Simulation summary

Task: estimate the r2SCAN with semicore states result for a Ga atom (bonded to 6 O at 1.90 to 2.21 Å) in In-Ga-O in the amorphous phase (In:Ga at. ratio 2:1) (defect-free, melt-quenched sample 6) (remark: such values missed their lab check; a learned potential made the glass).
Answer: quadrupole coupling C_Q of ⁷¹Ga 17.2 MHz

Q: What does r2SCAN give for an O atom (bonded to 3 In and 1 Zn; 2.50 Å from the defect) at an O vacancy holding one H (charge +1; as H on metal; the missing O was bonded to 4 In; nearest metals In at 2.0 Å, In at 2.2 Å, In at 2.2 Å, In at 2.3 Å and Ga at 3.3 Å) in amorphous mixed oxide of indium, gallium and zinc in the atomic proportions 3:2:1 (remark: not checked against measurements; a learned potential made the glass; without the cell's charged background, about 0.2 eV higher per unit of positive charge; with the core hole its sign may differ)?
A: The initial-state O 1s binding-energy shift (relative to its element's mean in the defect-free film) is 0.26 eV and the initial-state O 1s binding-energy shift (relative to the same atom without the defect) is 0.46 eV.